DFT results

[GLLB-SC] ordered Cd₀.₆₂₅Hg₀.₃₇₅S in P3m1, No. 156, +1.6% (112̄0) biaxial strain: mean electron mass = 0.11 m_e
[LAK] chalcopyrite MgSiN₂, +2.4% (001) biaxial strain: mean electron mass = 0.44 m_e
[PBEsol+SOC] C₁₄H₂₂CuN₄ in P1̄, No. 2 (remark: doubtful): mean electron mass = 4.94 m_e
[mTASK] CdZn₇S₇Se in P3m1, No. 156: mean electron mass = 0.28 m_e
[HSEsol+SOC] C4H10NO5Re in Pca21, at 0.5 GPa (remark: doubtful): mean electron mass = 9.30 m_e
[HSE06+D3] C₈H₈N₁₈O₈ in P1̄, No. 2, -1% (001) biaxial strain: mean electron mass = 8.73 m_e
[vdW-DF3-opt2] wolframite InTaO4 in P2/c: mean electron mass = 1.02 m_e
[HSE06+D3] TiSHCl in R3m, No. 160, +1.6% (0001) biaxial strain: mean electron mass = 1.49 m_e
[revTPSS] KBiHf₂O₆ in R3, No. 146 (remark: doubtful): mean electron mass = 0.59 m_e
[rVV10] C18H24N2O4 in P-1, at 2 GPa (remark: doubtful): mean electron mass = 0.98 m_e
[PBEsol] CsRbReO₄ in I4̄, No. 82: mean electron mass = 1.94 m_e
[rev-vdW-DF2] Ac2SiCl2 in P-3m1: mean electron mass = 0.30 m_e
[HSE06] LuGeNO₂ in Imma, No. 74: mean electron mass = 0.71 m_e
[HSE06] MgZn₅Se₂Te₄ in P3m1, No. 156: mean electron mass = 0.15 m_e
[LDA] C₅F₃BrOS in P2₁/c, No. 14: mean electron mass = 7.23 m_e
[OFR2] C₈H₁₀ in P2₁/c, No. 14, under 2 GPa: mean electron mass = 1.92 m_e
[vdW-DF-C09] GeF₄ in C2/c, No. 15: mean electron mass = 0.99 m_e
[r2SCAN+D3(BJ)] C7H4Br2O in P21/m, +3% biaxial strain in the (010) plane, other dimensions held: mean electron mass = 4.81 m_e
[vdW-DF2] Y₃BiO₆ in R3̄, No. 148: mean electron mass = 2.99 m_e
[SCAN+rVV10] In2SnI6 in R3: mean electron mass = 0.46 m_e
[PBEsol] Y₄GaInN₆ in C2/m, No. 12: mean electron mass = 0.36 m_e
[PBEsol+D3] Na₂Zn₂AsP in P4̄m2, No. 115 (remark: doubtful: the gap is so narrow that the bands may be inverted): mean electron mass = 0.02 m_e
[PBEsol] Hf3Si3N8 in R3, +3% biaxial strain in the (0001) plane (remark: doubtful): mean electron mass = 1.83 m_e
[rVV10] CH3N3O2S in P-1: mean electron mass = 4.62 m_e